When cubic PaTlO$_3$ (space group Pm$\bar{3}$m, cubic) is calculated with HSE06, the calculated band gap is 4.2 eV.

When orthorhombic Sn$_2$Pd$_3$Ge (space group Pnma, orthorhombic) is calculated with r2SCAN, the shear modulus is 42 GPa and the Young's modulus is 112 GPa.

When Lu3Y3Ni2 (space group Pmc21) is calculated with r2SCAN, the net moment is 0.1 μB per atom.

When the (111) face of pyrite iridium oxide is calculated with the study of adsorption in BEEF-vdW (on RPBE's structures), the spread of the adsorption energy of H over BEEF-vdW's ensemble is 0.16 eV, the spread of the adsorption energy of S over BEEF-vdW's ensemble is 0.18 eV and the spread of the adsorption energy of H less that of S over BEEF-vdW's ensemble is 0.15 eV.

We ran r2SCAN on cubic SrNaP (space group F$\bar{4}$3m, cubic) and found that its bulk modulus is 35 GPa.

We ran band alignment (HSE06, as a correction to r2SCAN) on the (11$\bar{2}$0) face of rhombohedral ZrMgGd$_2$O$_6$ (space group R3, rhombohedral) (remark: about 0.4 eV less on a face of like energy) and found that its barrier for holes from GaAs by HSE06 is 1.94 eV and its limiting barrier from GaAs by HSE06 at the most stable face is 1.94 eV.

When a hydrogen interstitial in monoclinic Ti$_3$SrO$_7$ (space group P2$_1$/m, monoclinic) is calculated with r2SCAN, against HSE06's band edges, the defect's donor level, below the conduction-band bottom is 0.77 eV, the defect's deepest level, from the nearer band edge is 0.77 eV and the formation energy of interstitial H⁺ at the valence-band top, from H2 gas is -2.29 eV.

When the (113) face of tetragonal Al$_{13}$Ti$_5$Sc$_2$ (space group P4/mmm, tetragonal) is calculated with r2SCAN, the work function is 4.1 eV.